{"compound": "Ca3Mn2Si3O12", "space_group": "I4_1/a", "method": "r²SCAN+U", "modulus of rigidity (G) [GPa]": 64, "Young's modulus E [GPa]": 167}